Simulation summary

compound & case & theory & remark & energy required to form the defect in charge state -1 [eV] \\
\hline
a-Ga-Zn-O (Ga:Zn = 2:1) containing an F_i defect & fluoride site at q = -1, bond lengths F–Zn 1.98 Å, F–Ga 2.21 and 2.24 Å, Fermi level at the CBM, relative to ½F$_{2}$ & HISS & a learned potential made the glass; not checked against measurements; one site in one model; includes a lasting rearrangement of the glass & -4.04 \\